Computed values

Q: What does optB88-vdW give for TiNb4 (Fmmm)?
A: The D(E) averaged from about 0.2 eV below to about 0.2 eV above E_F is 1.578 states/eV per atom.